Simulation summary

We ran r2SCAN ΔSCF on r2SCAN+rVV10 geometries on a Si atom (in C3H9Si; bonded to 3 C, and to Pt of the surface) of the adsorbed product of the step SiMe3(NMe2) → SiMe3* + NMe2* on clean Pt(111) surface (adsorbed at a surface density of 0.94 × 10¹⁴ per cm²) (remark: its lab check passed, but had no case like this; the program warned about the relaxation's electronic state; the product may have lower forms) and found that its Si 2p3/2 binding energy (referenced to the Fermi level, calibrated to one measured line) is 99.18 eV.